Simulation summary

Q: What does r²SCAN give for O-deficient site (V_O) with added H close to the a-Al2O3/a-InGaZnO4 interface (0.2 angstroms inside the InGaZnO4 (amorphous) from interface 1) (remark: one site in one model; not checked against measurements)?
A: The binding energy E_b referenced to an isolated H atom, positive for a bound state, with the defect charge unchanged at +1 is 3.50 eV.

Q: What does r2SCAN+rVV10//rev-vdW-DF2 give for the reaction 3 Rh(CH2CHCH2)(CO)2(g) + 8 SiH3Cl(g) → Rh3Si4(s) + 3 CH3CHCH2(g) + 4 SiCl2(g) + 6 CO(g) + 21/2 H2(g) (remark: this method missed its lab check, putting depositions too far uphill)?
A: The ΔE_rxn (electronic) is 2.86 eV, the Δ_rG at 200 °C, p_i = 1 bar for every gas is -5.19 eV, the Δ_rG at 300 °C, p_i = 1 bar for every gas is -6.73 eV and the Δ_rG at 400 °C, p_i = 1 bar for every gas is -8.28 eV.